DFT results

We ran ωB97X-D3(BJ) on the saddle point for the gas-phase TiH3F + SiH4 → TiH4 + SiH3F ligand-exchange reaction (singlet path) and found that its abs(ν_imag) is 236 cm⁻¹, its bond length d_Ti–Si of the additional bond between the two reacting species is 2.91 Å, its Ti–Si Mayer BO (additional inter-reactant bond) is 0.22 and its Hirshfeld charge of the first reactant fragment is -0.02 e.